Calculated properties

When Pr₄RuAg (F4̄3m) is calculated with r2SCAN+rVV10, the elongation of the equilibrium shape is 1, the flatness of the equilibrium shape is 1, the mean surface energy of the equilibrium shape is 1.09 J/m², the formation energy of a 5 nm particle is 0.046 eV per atom, the sphericity of the equilibrium shape is 0.98 and the share of the equilibrium shape on {100} is 8.7 %.

When Tl4CaCl6 (R-3c) is calculated with r2SCAN+rVV10, the formation energy is -1.64 eV per atom.